According to rev-vdW-DF2, the TaI₂ adsorbate on an ε-TaN(101̄1) slab with N termination (remark: some starts fell apart, so it may be short-lived) has a shortest bond from adsorbate Ta to surface N of 2.02 Å, a shortest bond from adsorbate Ta to surface Ta of 2.81 Å, a shortest bond from adsorbate I to surface Ta of 3.00 Å and a longest Ta-I bond length within the adsorbate of 2.83 Å.